DFT results

Formula  Space group  Case  Functional  N(E) within ~0.2 eV of EF [states/eV per atom]
lanthanum rhodium phosphide LaRh2P2  I4/mmm, #139  (100) facet, 8.3 Å film  HISS  0.393
Pd3Se  Cmcm  (100) surface, 11.5 Å film  HSE06 hybrid DFT  0.364